First-principles data

compound & space group & case & theory & remark & result \\
\hline
(010) orthorhombic Ba₂Si surface & Pnma, No. 62 & 5.3 Å film & DFT (r2SCAN) & doubtful & workfunction 1.95 eV \\
monoclinic BaMnGa₂Ge & P2/m, No. 10 & cadmium incorporated on the gallium sublattice, 1 in 12 & hybrid DFT (HSE06) & - & density of electronic states g(E) within roughly 0.4 eV on either side of the Fermi level 0.278 states/eV per atom \\
tetragonal Ca₂Ir₄InGe₃ & P4̄m2, No. 115 & - & PET-OMAD-S (machine-learned potential) & - & ΔHf -0.54 eV per atom \\
YScO3 & R3 & Ti substituting for Sc (site 2 of 2), 1 in 8 & DFT (r2SCAN) & - & substitution energy 2.05 eV \\
monoclinic Ga₅P₄Sb & Cm, No. 8 & neutral gallium interstitial, 30-atom cell, from the pure elements & hybrid DFT (HSE06) & doubtful: it includes the strain energy of another functional's geometry & formation energy 3.77 eV \\
(112̄0) rhombohedral Pt₂NiSi₄ surface & R3̄m, No. 166 & 7.5 Å film & HISS & doubtful: it includes the strain energy of another functional's geometry & E_surf 1.42 J/m2 \\
(010) orthorhombic HfZr₃N₂ surface & Amm2, No. 38 & 15.2 Å film & rev-vdW-DF2 & doubtful: it includes the strain energy of another functional's geometry & E_surf 2.34 J/m2 \\
(100) tetragonal Sc₄FeRh₃ surface & I4/mmm, No. 139 & 4.5 Å film & DFT-PBEsol & - & density of electronic states g(E) within roughly 0.2 eV on either side of the Fermi level 1.226 states/eV per atom; spin polarization around the Fermi energy -47.18 %; largest single-site spin moment (m_max) 2.022 μB \\
Ta2MoN3 & P-62m & neutral Mo vacancy, 36-atom cell & DFT-PBEsol & - & density of electronic states g(E) within roughly 0.4 eV on either side of the Fermi level 0.289 states/eV per atom \\
orthorhombic Rb₂Cu₂STe & Amm2, No. 38 & antimony incorporated on the sulfur sublattice, 1 in 6 & DFT-PBEsol & - & substitution energy 2.45 eV \\
CaAg2GeS4 & I222 & - & MACE-MPA-0+D3(BJ) (machine-learned potential) & - & ΔHf -0.79 eV per atom \\
La2Ni4Sb2CN & C2/m & - & DFT-PBEsol & - & B0 124 GPa \\
YCu6Ga6 & C2/m & Hg substituting for Ga (site 3 of 3), 1 in 12 & DFT (r2SCAN) & - & density of electronic states g(E) within roughly 0.4 eV on either side of the Fermi level 0.249 states/eV per atom \\
(110) orthorhombic Ca₂Zn₃Ge surface & Pmc2₁, No. 26 & 3.8 Å film & DFT-PBEsol & - & E_surf 1.17 J/m2 \\
(010) monoclinic K₂Li₂HfSe₄ surface & C2/m, No. 12 & 4.0 Å film & r²SCAN+rVV10+SOC & doubtful: it includes the strain energy of another functional's geometry & E_surf 0.38 J/m2 \\
trigonal RuCoPbO₆ & P312, No. 149 & neutral hydrogen interstitial, 27-atom cell & hybrid DFT (HSE06) & - & net magnetic moment of the simulation cell (spin only) 4.952 μB; largest single-site spin moment (m_max) 1.253 μB \\